{"compound": "tetragonal PTO", "space_group": "#99", "system": "Li(Pb) defect", "method": "DD-RSH-CAM", "remark": "a charge may not be stable; set by a bond between the host's own atoms, which hardly bind the guest; this method missed its lab check", "(+/-) CTL above the VBM [eV]": 0.01, "(+/-) CTL below the CBM [eV]": 3.85}
{"compound": "product complex of the gas-phase abstraction Pt(CH3)2(cod) + O → Pt(cyclo[CH2CH2CHCHCH2CHCHCH])(CH3)2 + OH", "system": "triplet; cod: 1,5-cyclooctadiene", "method": "ωB97M-V//ωB97X-D3(BJ)", "remark": "not checked against measurements", "relative enthalpy ΔH at 298 K (isolated reactants taken as zero) [kJ mol⁻¹]": -131.5}
{"compound": "outward hopping of N atoms at the stepped (10-15) facet of Ru", "system": "from the preferred subsurface site in the top 2.15 Å to the preferred adsorption site, at 1.0 N atoms per nm²", "method": "BEEF-vdW + harmonic transition-state theory on rescaled rev-vdW-DF2 geometries and vibrations", "remark": "the same calculation in rev-vdW-DF2 missed its lab check; almost no barrier, so only a formal rate", "decadic logarithm of the 200 °C rate coefficient in s⁻¹": 12.8, "decadic logarithm of the 300 °C rate coefficient in s⁻¹": 12.9, "decadic logarithm of the 400 °C rate coefficient in s⁻¹": 12.9}
{"compound": "Co at the coincidence interface of Ir(111) with bcc Ta(110)", "system": "one solute atom per 0.77 nm², matched at 6:5 surface cells, rotated by 19.5°, Ta strained by 0.8% and -1.3%", "method": "r2SCAN", "remark": "not checked against measurements; an idealized interface, with no sites tried inside the Ta; the conductor would break within itself first", "solute free-surface segregation energy, Ir fracture surface vs bulk Ir substitutional site (negative if favourable) [eV]": -0.27}
{"compound": "Si dangling bond with three Si back-bonds in the near-interface region of Si(001) covered by HfO2", "system": "0.7 Å into the Si from interface 2, the lower (001) face of Si against HfO2, total charge 0, reaction: Si• + HF → Si-F + H", "method": "r2SCAN+rVV10", "remark": "one path at one site in one model; the released atom ends up bonded, not free; the reactants have a lower arrangement; a carrier stays in the bands, so the reacting atoms have another charge; not checked against measurements", "ΔE_rxn [eV]": -0.77}
{"compound": "oxidative addition reaction Ru(C6H6) + HF → RuH(C6H6)F in the gas phase", "method": "ωB97M-V//ωB97X-D3(BJ) (ωB97X-V for some structures)", "remark": "this method missed its lab check on activation energies", "ΔH‡(298 K) relative to separated reactants on the triplet surface [kJ mol⁻¹]": 34.7}
{"compound": "reaction Ni(CH2CHCH2)(Cp)* → Ni(CH2CHCH)(Cp)* + H* on Si-terminated NiSi2(111) precovered with 15.6 Ni per nm²", "system": "in-plane cell area 1.15 nm²", "method": "optB88-vdW//rev-vdW-DF2", "remark": "the same calculation in rev-vdW-DF2 missed its lab check on clean surfaces' barriers; it binds differently on the clean surface", "transition-state destabilization relative to the clean surface, both energies referenced to the gas (positive = less stable) [eV]": -0.67}
{"compound": "amorphous gallium zinc oxide with an atomic Ga:Zn ratio of 1:2", "system": "O atom (bonded to 5 Zn; to 4 Zn without the defect; 2.90 Å from the defect) at interstitial H (charge -1; as H on metal; nearest metals Zn at 1.6 Å, Zn at 2.0 Å, Zn at 2.4 Å, Ga at 2.5 Å and Ga at 2.9 Å)", "method": "LAK on r2SCAN geometries", "remark": "such values missed their lab check; a learned potential made the glass; usually not the lowest form at this charge; includes a lasting rearrangement of the glass", "¹⁷O C_Q [MHz]": -1.08}
{"compound": "hafnium", "space_group": "#194", "system": "Rh(Hf) defect", "method": "r2SCAN", "Rh site moment, m(Rh) [Bohr magnetons]": 0, "relaxation volume [Å3]": -8.0, "d_min(Rh-Hf) [angstrom]": 2.64}
{"compound": "indium gallium zinc oxide", "space_group": "#160", "system": "Pb(Ga) defect, ordered cell, q = +1, no phonon-electron scattering, n_def = 1e20 cm⁻³, isotropic average", "method": "r2SCAN + T-matrix and Boltzmann transport", "remark": "this method missed its lab check on dopants that give free carriers; the defect's scattering is probably a little low; the real, disordered material conducts heat much less well", "kL (T = 300 K, boundary scattering length 20 nm) [W/mK]": 4.80, "kL (T = 300 K, boundary scattering length 100 nm) [W/mK]": 7.78, "kL (T = 300 K, boundary scattering length 1000 nm) [W/mK]": 12.5}
{"compound": "disilicon dinitride oxide", "space_group": "#36", "system": "C(N)-P(Si) complex, charge +1, spin 1/2, about C1 symmetry, nucleus: Si with 1 O at 1.69 Å and 3 N at 1.71 Å, 4.29 Å from the atom with the most spin", "method": "HSE06", "remark": "the isotropic part lacks core polarization", "isotropic hyperfine interaction with the ²⁹Si nucleus [MHz]": -4.03, "²⁹Si anisotropic HFCC A_aniso (A∥ = A_iso + 2A_aniso) [MHz]": -0.75}
{"compound": "a-HfO2 (6.7 F/nm²)", "system": "O atom (bonded to H and C, and to Hf of the surface; donating an H bond to F) of intact adsorbed EtOH, adsorbed at an areal density of 0.84/nm²", "method": "r2SCAN+rVV10", "remark": "one small patch, and a learned potential made the glass; the surface is metastable, as it has a lower form; a bond of the surface opens", "bond length d(O-H) [angstrom]": 0.98, "bond length d(O-C) [angstrom]": 1.45, "oxygen–hafnium bond distance to the surface [angstrom]": 2.20, "H···A contact length of the donated hydrogen bond (A = F) [angstrom]": 1.65, "vertical distance above the highest heavy atom of the adsorbate-free surface [angstrom]": -0.7}
{"compound": "amorphous multicomponent oxide with In, Ga and Zn cations in a mole ratio of 1:2:1", "system": "O atom (bonded to 2 In, 1 Ga and 1 Zn; 2.96 Å from the defect) at an O vacancy with one H 3.9 Å away (charge -1; as H on metal; the missing O was bonded to 1 In and 2 Ga; the metals nearest to the vacant site are In at 1.4 Å, Ga at 1.7 Å, Zn at 2.2 Å, Ga at 2.8 Å and Zn at 3.6 Å)", "method": "LAK on r2SCAN geometries", "remark": "such values missed their lab check; a learned potential made the glass; metals trap two of the electrons, and in HSE06 such forms are almost never as stable as charge +1; the sign means little, as η is near 1", "¹⁷O C_Q [MHz]": -2.38}
{"compound": "rhodium aluminide", "space_group": "#221", "system": "dissolved Zr, rich limits from the elemental reference phases or the onset of spontaneous vacancy formation, neglecting secondary compound phases", "method": "PBEsol on r2SCAN geometries", "remark": "the same calculation in r2SCAN missed its lab check; may not be converged with the cell's size; this route is in doubt", "activation energy for Rh-vacancy-mediated diffusion at equilibrium under Rh-rich conditions, referenced to the most stable site [eV]": 9.77, "equilibrium Ea for Rh-vacancy-assisted diffusion from the ground-state site, Al-rich [eV]": 3.96}
{"compound": "cobalt aluminide", "space_group": "#221", "system": "migration of the helium interstitial, at the top of the highest barrier on the 3D diffusion pathway, 1 Al and 1 Co neighboring He", "method": "r2SCAN", "remark": "run without spin, though r2SCAN would give the crystal moments; rough, from a coarse k-mesh", "relaxation volume [Å3]": 9.6}
{"compound": "gas-phase ligand exchange Rh(acac)(cod) + AlI3 → Rh(cod)I + Al(acac)I2", "system": "acac: acetylacetonate, cod: 1,5-cyclooctadiene", "method": "PBE0-D3(BJ)//ωB97X-D3(BJ)", "remark": "not checked against measurements", "ΔHr(T = 298 K) [kJ mol⁻¹]": -114.5}